With r²SCAN on r²SCAN+rVV10 geometries, we obtain for a surface Ru atom (bonded to 9 Ru, and to Si of the adsorbate; level with the adsorbate-free surface's top heavy atom) beside the adsorbed product of the step SiMe3(NMe2) → SiMe3* + NMe2* on clean Ru(0001) surface (θ = 0.99 nm⁻²) (remark: the product may have lower forms) a Bader charge of Ru (ground state) of -0.34 e and a Bader charge of Ru (with the core hole, counting its charge) of -0.62 e.